Computed values

Within r²SCAN, PdAu5Zn8 (I-4) is found to have a formation energy of -0.19 eV/atom.